DFT results

Task: estimate the GGA-PBEsol result for wurtzite GaN alloyed with Gd at 16.7% of the cation sites (ε = +1% (biaxial), (0001) film, Ga40Gd8N48 SQS supercell, collective wurtzite-to-wurtzite inversion via the layered-hexagonal geometry) (remark: not checked against measurements).
Answer: switching barrier 390.7 meV per formula unit and energy of the reversed state relative to the start, with the dopants left in place 2.8 meV per formula unit

Task: estimate the HSE06 on r²SCAN+rVV10 geometries result for polar orthorhombic (Pca21) ZrO2 with Y on 12.5% of the cation sites, Ti on 6.25% of the cation sites and compensating vacancies on 3.12% of the O sites (stress-free, one quasi-random Zr26Y4Ti2O62 cell, uniform polarization reversal with oxygen crossing the cation planes, through Pbcm) (remark: not checked against measurements; the polar phase is strongly distorted).
Answer: switching barrier 145.1 meV per formula unit

Q: What does GGA-PBEsol give for the ferroelectric orthorhombic phase of HfO2 with 25% Zr on cation sites, the dopants filling neighbouring cation layers perpendicular to [010] one after another (shift-across path via Pbcm (O crosses the cation planes), homogeneous reversal, Hf24Zr8O64 cell, zero stress) (remark: not checked against measurements)?
A: The switching barrier is 161.7 meV per formula unit, the energy of the reversed state relative to the start, with the dopants left in place is -0.1 meV per formula unit and the spontaneous polarization (half the charge switched along c) is 67.3 μC/cm².

Task: estimate the r²SCAN result for polar orthorhombic (Pca21) ZrO2 with Zn on 3.12% of the cation sites and compensating vacancies on 1.56% of the O sites (stress-free, one quasi-random Zr31ZnO63 cell, uniform polarization reversal with the polar and spacer layers swapping roles) (remark: not checked against measurements).
Answer: switching barrier 36.4 meV per formula unit, energy of the reversed state relative to the start, with the dopants left in place 18.1 meV per formula unit and spontaneous polarization (half the charge switched along c) 47.3 μC/cm²

Task: estimate the r²SCAN result for polar orthorhombic (Pca21) ZrO2 with Ba on 3.12% of the cation sites and compensating vacancies on 1.56% of the O sites ((111) film, 0% biaxial strain, one Zr31BaO63 SQS, lowest-barrier unconstrained switching path found, 32 f.u.) (remark: not checked against measurements).
Answer: switching barrier 46.4 meV per formula unit

Task: estimate the r²SCAN+rVV10 result for polar orthorhombic (Pca21) ZrO2 with Ti on 18.8% of the cation sites (σ = 0, Zr26Ti6O64 SQS (one configuration), homogeneous P reversal through P4_2/nmc) (remark: not checked against measurements).
Answer: switching barrier 27.7 meV per formula unit, energy of the reversed state relative to the start, with the dopants left in place -1.2 meV per formula unit and spontaneous polarization (half the charge switched along c) 48.8 μC/cm²

Task: estimate the HSE06 on r²SCAN+rVV10 geometries result for O-substituted wurtzite Al0.75Sc0.25N (anion-site fraction 12.5%) with compensating cation vacancies (cation-site fraction 4.17%) (0 GPa, one Al34Sc12N42O6 quasirandom supercell, lowest of the unconstrained ferroelectric switching paths found, 48 formula units) (remark: not checked against measurements).
Answer: switching barrier 67.9 meV per formula unit

Task: estimate the r²SCAN result for polar orthorhombic (Pca21) ZrO2 with Ti on 6.25% of the cation sites ((111) film, -1% biaxial strain, one Zr30Ti2O64 SQS, lowest-barrier unconstrained switching path found, 32 f.u.) (remark: not checked against measurements).
Answer: switching barrier 24.1 meV per formula unit

Q: What does LDA give for polar orthorhombic (Pca21) HfO2 with Pb on 9.38% of the cation sites and compensating vacancies on 4.69% of the O sites (stress-free, one quasi-random Hf29Pb3O61 cell, lowest unconstrained path found for polarization reversal in 32 formula units) (remark: not checked against measurements)?
A: The switching barrier is 48.2 meV per formula unit.

Q: What does GGA-PBEsol give for polar orthorhombic (Pca21) HfO2 with uncompensated vacancies on 3.12% of the O sites (stress-free, Hf32O62 cell, uniform polarization reversal with oxygen crossing the cation planes, through Pbcm) (remark: not checked against measurements)?
A: The switching barrier is 146.9 meV per formula unit, the energy of the reversed state relative to the start, with the dopants left in place is 0.0 meV per formula unit and the spontaneous polarization (half the charge switched along c) is 66.5 μC/cm².

Q: What does HSE06 on r²SCAN+rVV10 geometries give for wurtzite GaN with B on 8.33% of the cation sites ((0001) film at +1% biaxial strain, one quasi-random Ga44B4N48 cell, lowest unconstrained path found for polarization reversal in 48 formula units) (remark: not checked against measurements)?
A: The switching barrier is 105.2 meV per formula unit.

Q: What does r²SCAN+rVV10 give for polar orthorhombic (Pca21) Hf0.5Zr0.5O2 with La on 6.25% of the cation sites and compensating vacancies on 1.56% of the O sites (Hf15Zr15La2O63 SQS (one configuration), (001) film strained biaxially by +2%, collective polarization reversal, anions crossing the cation planes, Pbcm-mediated) (remark: not checked against measurements)?
A: The switching barrier is 145.7 meV per formula unit, the energy of the reversed state relative to the start, with the dopants left in place is 7.4 meV per formula unit and the spontaneous polarization (half the charge switched along c) is 68.7 μC/cm².

Q: What does GGA-PBEsol give for polar orthorhombic (Pca21) Hf0.5Zr0.5O2 with Y on 6.25% of the cation sites and compensating vacancies on 1.56% of the O sites ((001) film with ε_xx = ε_yy = -1% in the film plane, one Hf15Zr15Y2O63 SQS supercell, homogeneous reversal, former spacer layers carrying the polarization afterwards and former polar layers acting as spacers) (remark: not checked against measurements)?
A: The switching barrier is 48.3 meV per formula unit, the energy of the reversed state relative to the start, with the dopants left in place is 20.4 meV per formula unit and the spontaneous polarization (half the charge switched along c) is 51.8 μC/cm².

Q: What does HSE06 on r²SCAN+rVV10 geometries give for polar orthorhombic (Pca21) ZrO2 with Lu on 12.5% of the cation sites and compensating vacancies on 3.12% of the O sites (mechanically free, single SQS configuration Zr28Lu4O62, uniform polarization flip, spacer layers turn polar and polar layers turn into spacers) (remark: not checked against measurements)?
A: The switching barrier is 28.8 meV per formula unit.

Task: estimate the LDA result for wurtzite-type AlN with zinc substituted on 12.5% and zirconium on 12.5% of the cation sites (zero external stress, single Al36Zn6Zr6N48 SQS cell, concerted ferroelectric switching via layered hexagonal geometry) (remark: not checked against measurements).
Answer: switching barrier 136.5 meV per formula unit, energy of the reversed state relative to the start, with the dopants left in place -8.0 meV per formula unit and spontaneous polarization (half the charge switched along c) 120.8 μC/cm²

Q: What does GGA-PBEsol give for wurtzite ZnO with Ca on 8.33% of the cation sites (stress-free, one quasi-random Zn44Ca4O48 cell, uniform polarization reversal through the layered hexagonal structure) (remark: not checked against measurements)?
A: The switching barrier is 104.4 meV per formula unit, the energy of the reversed state relative to the start, with the dopants left in place is 0.0 meV per formula unit and the spontaneous polarization (half the charge switched along c) is 81.4 μC/cm².